Computed values

PBEsol, Reuss's bound at 300 K run on La2Hg2Cd12Zn3 (space group C2/m) finished: PBEsol Reuss bulk modulus KR at room temperature = 64 GPa
r²SCAN run on ZrSb (space group P63/mmc) finished: magnetic moment per atom = 0.00 μB/atom